[r2SCAN on r2SCAN+rVV10 geometries] beta-Si3N4 (0001) (clean surface), reacted hexafluoroacetylacetone (enol) (split into C5HF6O2 (on N and Si) and H (on N)), areal coverage of 0.67 per square nanometer (remark: the surface is metastable, as it has a lower form; other products may be lower): change in vacuum level on adsorption (after minus before) = 0.25 eV
[r2SCAN on r2SCAN+rVV10 geometries] hydroxylated (0001) surface of α-Al2O3 with a bridging OH density of 15.3 nm⁻², intact adsorbed Ta(OEt)5, areal coverage of 0.73 per square nanometer: change in vacuum level on adsorption (after minus before) = -0.13 eV
[r2SCAN on r2SCAN+rVV10 geometries] non-crystalline SiO2 carrying 4.1 OH per nm² of surface, adsorbed product of the step O-H* + O-ZnMe* → (O)2Zn* + CH4 (earlier: ZnMe2 binds at O-H and loses Me as CH4), areal coverage of 0.69 per square nanometer (remark: one small patch, and a learned potential made the glass; the surface is metastable, as it has a lower form; the product may have lower forms): change in vacuum level on adsorption (after minus before) = 0.01 eV
[r2SCAN on r2SCAN+rVV10 geometries] hydroxylated (-111) surface of monoclinic HfO2 (2.3 terminal OH/nm², 2.3 bridging OH/nm², 2.3 H2O/nm²), intact adsorbed acetic acid, areal coverage of 0.76 per square nanometer (remark: at best metastable, as a reacted form is lower): change in vacuum level on adsorption (after minus before) = -0.39 eV
[r2SCAN on r2SCAN+rVV10 geometries] Si0.5Ge0.5(100), with OH on each dimer's Si and H on its Ge, on alternate sides of the row, reacted SiHMe3 (split into C3H10OSi (with OH from the slab, with no bond to the surface) and H (on Si)), coverage 0.82 per nm² (remark: one random arrangement of the alloy; other products may be lower): change in vacuum level on adsorption (after minus before) = -0.01 eV
[r2SCAN on r2SCAN+rVV10 geometries] hydroxylated rutile-phase SnO2(110) with 4.7 on-top OH and 4.7 bridging OH per square nanometre, adsorbed product of the step O-H* + O-InMe2* → (O)2InMe* + CH4 (earlier: InMe3 binds at O-H and loses Me as CH4), areal coverage of 0.78 per square nanometer (remark: the product may have lower forms): change in vacuum level on adsorption (after minus before) = -0.38 eV
[r2SCAN on r2SCAN+rVV10 geometries] H/Ge(100)-(2×1) (1 ML, one H per dimer atom), adsorbed product of the step Ge-H* + SiH(NMe2)3 → Ge-SiH(NMe2)2* + HNMe2, areal coverage of 0.78 per square nanometer (remark: the product may have lower forms): change in vacuum level on adsorption (after minus before) = -0.45 eV
[r2SCAN on r2SCAN+rVV10 geometries] hydroxylated (0001) surface of wurtzite ZnO with 5.6 bridging OH groups per nm², intact adsorbed EtSH, areal coverage of 0.92 per square nanometer (remark: the slab has an unscreened polarization field; at best metastable, as a reacted form is lower; a bond of the surface opens): change in vacuum level on adsorption (after minus before) = 0.32 eV
[r2SCAN on r2SCAN+rVV10 geometries] F/Si(100)-(2×1) (1 ML, one F per dimer atom), reacted RuO4 (split into O2Ru (on Si) and 2 × O (on Si)), areal coverage of 0.85 per square nanometer (remark: other products may be lower): change in vacuum level on adsorption (after minus before) = 0.02 eV